Computed values

## Al5InSb4As2 [Cm]
DFT (PBEsol) results
⟨dNN⟩ (Sb site, 4-fold coordination): 2.680 angstrom

## BSbO4 [I-4]
DFT (PBEsol) results
remark: doubtful
⟨dNN⟩ (Sb site, 4-fold coordination): 1.902 angstrom

## B4N3Sb [Cm]
DFT (r2SCAN) results
⟨dNN⟩ (Sb site, 4-fold coordination): 2.438 angstrom

## ordered In0.25Al0.75Sb0.5As0.5 [C2]
DFT (PBEsol) results
⟨dNN⟩ (Sb site, 4-fold coordination): 2.691 angstrom

## Al4SbN3 [Cm]
DFT (r2SCAN) results
⟨dNN⟩ (Sb site, 4-fold coordination): 2.762 angstrom

## SbAl3PAs3 [Pm]
DFT (PBEsol) results
⟨dNN⟩ (Sb site, 4-fold coordination): 2.749 angstrom

## ordered GaSbP0.5As1.5 [Cm]
DFT (PBEsol) results
⟨dNN⟩ (Sb site, 4-fold coordination): 2.809 angstrom

## ordered Al0.5Ga0.5Sb0.25As0.75 [Pm]
DFT (PBEsol) results
⟨dNN⟩ (Sb site, 4-fold coordination): 2.612 angstrom

## Sb2GaN3 [Cm]
DFT (PBEsol) results
⟨dNN⟩ (Sb site, 4-fold coordination): 2.333 angstrom